- β-Si3N4 (P63/m, hexagonal), complex formed by a P atom occupying a Si lattice site and a H interstitial (P_{Si}–H_{i}), net spin 0 μB at charge +2 and 1 μB at charge +1, in a metastable form at charge +1: r2SCAN (remark: one charge is never the lowest (negative U); the pair isn't bound at some charges; from an extrapolated curve; such values missed their lab check) relaxation energy (charge +1, from the geometry of charge +2) 1.07 eV, Huang Rhys factor (charge +1, from the geometry of charge +2) 19
- the gas-phase reaction AlH2Cp → AlHCp + H: a collision-limit estimate on ωB97M(2)//PBE0-D3(BJ) with Lindemann falloff (remark: not checked against measurements) log10 of an upper bound on the rate constant in s⁻¹ (300 °C, in 100 Pa of N2) -13.8
- amorphous HfO2 with 6.7 OH/nm², 3-hexyne adsorbed, 1.19 nm² cell: optB88-vdW//r2SCAN+rVV10 (remark: not checked against measurements; one patch of a glass that a learned potential made) molecular adsorption energy (negative if bound) -1.01 eV
- the gas-phase reaction HfCl3(StBu) → HfCl3 + StBu: a collision-limit estimate on CCSD(T)//PBE0-D3(BJ) (remark: not checked against measurements) log10 of an upper bound on the high-pressure rate constant in s⁻¹ (200 °C) -22.8, log10 of an upper bound on the high-pressure rate constant in s⁻¹ (300 °C) -15.4, log10 of an upper bound on the high-pressure rate constant in s⁻¹ (400 °C) -10.3
- reaction 7 Al(CH3CH(CH2)CH3)3(g) + Ti(N(CH3)2)4(g) → Al3Ti(s) + 4 Al(CH3CH(CH2)CH3)2(N(CH3)2)(g) + 13/2 CH3CH(CH3)CH3(g) + 13/2 CH3C(CH2)CH3(g): rev-vdW-DF2 (remark: this method missed its lab check, putting depositions too far uphill) electronic reaction energy -1.42 eV, reaction free energy with each gas at 1 bar (200 °C) -7.93 eV, reaction free energy with each gas at 1 bar (300 °C) -9.23 eV, reaction free energy with each gas at 1 bar (400 °C) -10.50 eV
- amorphous In-Zn oxide (In:Zn = 1:2), H atom (neighbours Zn at 1.82 Å (which has 3 O), In at 1.95 Å (4 O), In at 2.17 Å (5 O); nearest O at 2.73 and 2.76 Å) at an O vacancy holding two H (charge +1; as two H on metals; the missing O was bonded to 2 In and 2 Zn; nearest metals Zn at 1.9 Å, In at 2.1 Å, In at 2.3 Å, Zn at 3.0 Å and Zn at 3.4 Å): HSE06 on r2SCAN geometries (remark: a learned potential made the glass; this form is never the stable one in HSE06) net s spin on the atom (in its PAW sphere) 0.005 electrons
- tetragonal (P42/nmc) Hf0.5Zr0.5O2:Zn with Zn at a cation-site fraction of 3.12% and compensating V_O at an O-site fraction of 1.56%, clamped to the polar phase's (001) plane at +2% biaxial strain, in its own lowest orientation, one quasi-random Zr16Hf15ZnO63 cell: r2SCAN (remark: not checked against measurements; the tetragonal cell is distorted, and is tetragonal only on average) mean optical permittivity 4.73
- surface-bound CH2CHCHCCH2 on PtSi (011) in the b < a < c axis setting, Si-terminated: optB88-vdW//rev-vdW-DF2 (remark: the same calculation in rev-vdW-DF2 missed its lab check on binding energies) harmonic free energy of adsorption at 10 Pa (200 °C) -1.46 eV, harmonic free energy of adsorption at 10 Pa (300 °C) -1.17 eV, harmonic free energy of adsorption at 10 Pa (400 °C) -0.88 eV
- bare ruthenium(0001), reaction Ru(EtCp)2 → C14H17Ru* + H* (by C-H scission; Ru(EtCp)2 = bis(ethylcyclopentadienyl)ruthenium) at a full inhibitor layer of diethyl disulfide (bound by Et2S2 → 2 C2H5S*; 2.5 per nm²), less one molecule per cell,, 1.57 nm² cell: optB88-vdW//r2SCAN+rVV10 (remark: not checked against measurements) transition-state energy (relative to the separated reactants) -0.63 eV, activation barrier (from the adsorbed state) 0.63 eV, shift of the transition-state energy by the inhibitor (inhibited less uninhibited surface, each at its best site) 1.05 eV, reaction energy (from the separated reactants to the adsorbed products) -1.45 eV
- Rh(211) surface step EtC₅H₄(a) + O(a) → cyclo[C(CHCH3)CHCHCHCH](a) + OH(a): harmonic transition-state theory on RPBE//rev-vdW-DF2 log10 of the forward rate constant in s⁻¹ (200 °C, per site at unit coverages) -1.0, log10 of the forward rate constant in s⁻¹ (300 °C, per site at unit coverages) 1.3, log10 of the forward rate constant in s⁻¹ (400 °C, per site at unit coverages) 3.0, log10 of the backward rate constant in s⁻¹ (300 °C, per site at unit coverages) -0.2
- baddeleyite (ZrO2), Cu atom occupying a Zr lattice site (Cu_{Zr}), charge +2, spin 3/2, about C1 symmetry, nucleus: O with 1 Cu at 1.84 Å and 2 Zr at 2.36 to 2.42 Å, with the most spin: DD-PBE0 on HSE06 geometries (remark: a lower, rearranged state exists; the ground state is unsure) isotropic ¹⁷O hyperfine coupling a -19.2 MHz, axial ¹⁷O hyperfine coupling b (A∥ = a + 2b) -41.8 MHz, quadrupole coupling eQVzz/h of ¹⁷O -12.3 MHz, net spin on the atom (in its Voronoi cell) 0.888 electrons
- LuAu4 (I4/m, tetragonal), r2SCAN structure: HSE06 + Boltzmann transport with a constant mean free path (remark: the same calculation in r2SCAN missed its lab check) apparent carrier density from the size of the mean Hall coefficient at 295 K 2.81 ×10²² cm⁻³, Hall mobility at 295 K per nm of mean free path 1.36 cm²/(V s)
- wurtzite GaN with Sb on 33.3% of the cation sites, stress-free, one quasi-random Ga32Sb16N48 cell, single domain: LDA (remark: the same calculation in r2SCAN+rVV10 missed its lab check; functionals disagree widely) piezoelectric constant d33 -3.0 pm/V, piezoelectric constant d33,f of a clamped film (along c) -4.10 pm/V
- amorphous In-Zn oxide (In:Zn = 2:1), O atom (neighbours Zn at 1.93 Å (which has 4 O), Zn at 2.01 Å (4 O), In at 2.19 Å (6 O), In at 2.34 Å (6 O); 2.45 Å from the defect) at interstitial H (charge 0; as H on metal; nearest metals Zn at 1.7 Å, Zn at 2.4 Å, In at 2.8 Å, In at 3.1 Å and Zn at 3.2 Å): r2SCAN (remark: a learned potential made the glass; the structure isn't a minimum in HSE06; this form is never the stable one in HSE06) isotropic ¹⁷O hyperfine coupling -37.2 MHz, principal ¹⁷O hyperfine value (smallest in size) -23.5 MHz, principal ¹⁷O hyperfine value (middle in size) -23.8 MHz, principal ¹⁷O hyperfine value (largest in size) -64.3 MHz
- a free-standing (110) film of 4 cation layers cut from rutile (P42/mnm) GeO2, at +2% biaxial strain, bare: one-shot HSE06 on r2SCAN+rVV10 orbitals and geometries (remark: not checked against measurements; the k-mesh can miss a band edge) ionisation energy (mean of both faces) 9.06 eV, electron affinity (mean of both faces) 6.09 eV, theoretical band gap (counting any surface states) 2.97 eV
- the reaction SiIN(C(CH3)(NCH3))(CH3)* → SiN(C(CH3)(NCH3))(CH3)* + I* on Ru/Si-terminated CsCl-type RuSi(110): r2SCAN+rVV10//rev-vdW-DF2 (remark: the same calculation in rev-vdW-DF2 missed its lab check; the surface itself rearranges) activation barrier from the adsorbed reactant 0.41 eV
- rock salt-type Al0.67Sc0.33N:Ga (50% of cations), stress-free, one quasi-random Ga24Sc16Al8N48 cell: LDA lattice constant a 4.253 Å
- alpha-quartz SiO2 (P3221, trigonal), complex formed by a C atom occupying a Si lattice site and an O monovacancy (C_{Si}–V_{O}), charge +1, spin 1/2, about C1 symmetry, nucleus: O with 1 C at 1.28 Å and 1 Si at 1.71 Å, 3.62 Å from the atom with the most spin: HSE06 (remark: this charge is never the stable one) principal ¹⁷O hyperfine value (smallest in size) -4.57 MHz, principal ¹⁷O hyperfine value (middle in size) -4.60 MHz, principal ¹⁷O hyperfine value (largest in size) -8.01 MHz, core-polarization part of the isotropic ¹⁷O hyperfine coupling 0.61 MHz
- adsorbate-free (010) face of NiSi (Miller indices referred to the Pnma cell with b shortest), tricarbonyl(trimethylenemethane)ruthenium adsorbed on a full inhibitor layer of aniline (bound by aniline → C6H6N* + H*; 2.7 per nm²), 1.13 nm² cell: r2SCAN+rVV10 (remark: the slab has a lower form) shortest distance from the molecule's H to an inhibitor's H 2.13 Å, height of the precursor's Ru above the undisturbed layer's top heavy atom 0.4 Å, net Bader charge of the adsorbed molecule -0.08 e
- the reaction MoOCl4* → MoOCl3* + Cl* on Mo(110) precovered with 6.2 O per nm², 1.12 nm² cell: harmonic transition-state theory on optB88-vdW//rev-vdW-DF2 (remark: the same calculation in rev-vdW-DF2 missed its lab check on clean surfaces' barriers; an adsorbed state may be short-lived; it may split as it lands; no saddle, as the path falls straight to the products; may be too fast, as any rise to the separated fragments isn't counted) log10 of the forward rate constant in s⁻¹ (200 °C) 10.9, log10 of the forward rate constant in s⁻¹ (300 °C) 11.1, log10 of the forward rate constant in s⁻¹ (400 °C) 11.3
- N_Se–V_Se complex with both defects in the same Se plane of free-standing monolayer 2H-MoSe2: HSE06 (remark: not checked against measurements) formation energy when neutral (from N2 gas and solid Se) 4.65 eV
- amorphous TiO2 with 4.1 OH/nm², reaction butanal → butanal* (bound by its C and its O), 1.46 nm² cell, gas at 10 Pa: transition-state theory on r2SCAN+rVV10 (remark: this method missed its lab check on sticking probabilities; one patch of a glass that a learned potential made; with estimated vibrations) log10 of the prefactor of the reaction from the adsorbed state in s⁻¹ (250 °C) 12.1, log10 of the rate constant of the reaction from the adsorbed state in s⁻¹ (250 °C) 8.1
- α-Al2O3, Si atom occupying an Al lattice site (Si_{Al}), charge +1, no free-carrier scattering, 1e20 defects/cm³, averaged over directions: r2SCAN + T-matrix and Boltzmann transport (remark: this method missed its lab check on dopants that give free carriers; the defect's scattering is probably a little low) lattice thermal conductivity at 200 K 73.0 W/(m K), lattice thermal conductivity at 400 K 26.3 W/(m K), lattice thermal conductivity at 600 K 16.7 W/(m K)
- Ti(NH2)F3(ad) → Ti(HF)(NH)F2(ad) on TiN(100) (N/Ti-terminated): harmonic transition-state theory on rev-vdW-DF2 (remark: this method missed its lab check on barriers) log10 of the forward rate constant in s⁻¹ (200 °C) -14.2, log10 of the forward rate constant in s⁻¹ (300 °C) -9.1, log10 of the forward rate constant in s⁻¹ (400 °C) -5.6, log10 of the backward rate constant in s⁻¹ (300 °C) 10.8
- cubic diamond (C), substitutional vanadium, charge +1, V relaxed off the site, no free-carrier scattering, 1e20 defects/cm³: HSE06 (partly with r2SCAN force constants) + T-matrix and Boltzmann transport (remark: the same calculation in r2SCAN missed its lab check on dopants that give free carriers; from a small supercell, whose images affect the defect strongly) reduction of the lattice thermal conductivity at 300 K 76 %, added thermal resistivity at 300 K 1.2 m K/kW
- amorphous In-Ga-Zn-O (In:Ga:Zn = 3:2:1), Zn atom (bonded to 5 O; 3.62 Å from the defect) at interstitial H (charge -1; as H on metal; nearest metals In at 1.9 Å, In at 2.0 Å, Ga at 2.8 Å, Ga at 3.0 Å and In at 3.5 Å): HSE06 on r2SCAN geometries (remark: such values missed their lab check; a learned potential made the glass; the structure isn't a minimum in HSE06; usually not the lowest form at this charge) quadrupole coupling C_Q of ⁶⁷Zn 24.6 MHz
- NbCl5(ads) on freestanding ML-MoS2, coverage 0.72 per nm², intact: r2SCAN+rVV10 deformation energy of the surface 0.00 eV, deformation energy of the adsorbate 0.09 eV, interaction energy of the deformed adsorbate and surface -0.55 eV, nonlocal dispersion term of the adsorption energy -0.42 eV, zero-point energy change on adsorption 0.01 eV, highest harmonic wavenumber of the adsorbate 449 cm-1
- gaseous HfEt2: PBE0-D3(BJ) shortest Hf-C distance (centre to ligand) 2.132 Å, longest Hf-C distance (centre to ligand) 2.164 Å, intrinsic atomic orbital charge on the central Hf 0.68 e, Bader charge on the central Hf 1.14 e
- Pt on free-standing 1L h-BN with a V_B whose 3 under-coordinated rim atoms are replaced by O, where it lands: r2SCAN+rVV10 Bader charge of Pt -0.10 e, Hirshfeld moment of Pt 0.00 μB, net spin moment 0 μB, shortest Pt-N distance 2.00 Å
- the gas-phase dissociative ionization e⁻ + MgCl(OH) → Mg(OH) + Cl⁺ + 2 e⁻: CCSD(T)//ωB97X-D3(BJ) (remark: not checked against measurements) thermochemical threshold energy at 0 K 17.70 eV
- a-InGaO (In:Ga = 1:1), O atom (bonded to 2 In and 1 Ga; 3.07 Å from the defect) at interstitial H (charge -1; as H on metal; nearest metals In at 1.8 Å, Ga at 2.7 Å, In at 2.8 Å, Ga at 2.9 Å and Ga at 3.1 Å): r2SCAN (remark: such values missed their lab check; a learned potential made the glass; usually not the lowest form at this charge) quadrupole coupling C_Q of ¹⁷O 5.42 MHz, field-gradient asymmetry η 0.30
- gas-phase ion-pair formation e⁻ + TaCl5(NHMe2) → TaCl5⁻ + HNMe2⁺ + e⁻: B2GP-PLYP-D3(BJ)//ωB97X-D3(BJ) (remark: not checked against measurements) thermochemical threshold energy at 0 K 7.14 eV